Crystal & Method & Remark & Result \\
\hline
O_Se + V_Se pair on opposite faces of a free-standing 2H-WSe$_2$ monolayer & HSE & a lower bound, as the guest's own compounds aren't counted; not checked against measurements & formation energy when neutral (W-rich, with O from O2 gas) -0.57 eV; formation energy when neutral (Se-rich, with O from O2 gas) 1.37 eV \\
OH_Se defect in free-standing single-layer 2H-MoSe$_2$ & HSE & a lower bound, as the guest's own compounds aren't counted; not checked against measurements & formation energy when neutral (Mo-rich, with O from O2 gas and H from H2 gas) -1.48 eV; formation energy when neutral (Se-rich, with O from O2 gas and H from H2 gas) -0.32 eV \\
C substituting for S in an isolated 2H-MoS$_2$ monolayer biaxially stretched by 2% & r2SCAN+rVV10 & a lower bound, as the guest's own compounds aren't counted; not checked against measurements & formation energy when neutral (Mo-rich, with C from graphite) 2.50 eV; formation energy when neutral (S-rich, with C from graphite) 3.87 eV \\
Ti on W's site beside a vacancy of S in free-standing monolayer 2H-WS2 & r2SCAN+rVV10 & a lower bound, as the guest's own compounds aren't counted; not checked against measurements & formation energy when neutral (W-rich, with Ti from hcp Ti) 1.14 eV; formation energy when neutral (S-rich, with Ti from hcp Ti) -0.14 eV \\
Ru adsorbed on free-standing single-layer h-BN & HSE & a hybrid suits the metal reservoir poorly; not checked against measurements & formation energy when neutral (from hcp Ru) 4.90 eV \\
Ga on Ge's site in free-standing monolayer GeS (puckered) & HSE & a lower bound, as the guest's own compounds aren't counted; not checked against measurements & formation energy when neutral (Ge-rich, with Ga from solid Ga) 0.10 eV; formation energy when neutral (S-rich, with Ga from solid Ga) -0.34 eV \\
Se adatom defect in free-standing monolayer MoTe$_2$ (2H phase) & r2SCAN+rVV10 & not checked against measurements & formation energy when neutral (from solid Se) 0.93 eV \\
interstitial Ni atom located within the sheet of suspended monolayer InSe & r2SCAN+rVV10 & not checked against measurements & formation energy when neutral (from fcc Ni) 1.09 eV \\
substitutional Al on the Sn site in freestanding 1T-SnS$_2$ monolayer & HSE & not checked against measurements & formation energy when neutral (from fcc Al and α-Sn) -0.27 eV \\
vacancy of S beside a vacancy of S across the layer in free-standing monolayer SnS (puckered) & HSE & not checked against measurements & formation energy when neutral (from α-S) 3.96 eV; formation energy when neutral (Sn-rich) 2.32 eV; formation energy when neutral (S-rich) 3.96 eV \\
Ge on Sn's site in free-standing monolayer SnSe (puckered) & r2SCAN+rVV10 & not checked against measurements & formation energy when neutral (from diamond-structure Ge and α-Sn) 0.52 eV \\
substitutional Pt on the Se site in freestanding 1T-PtSe$_2$ monolayer & rev-vdW-DF2 & depends on the cell's size; not checked against measurements & formation energy when neutral (from fcc Pt and solid Se) 1.82 eV; formation energy when neutral (Pt-rich) 1.38 eV; formation energy when neutral (Se-rich) 2.70 eV \\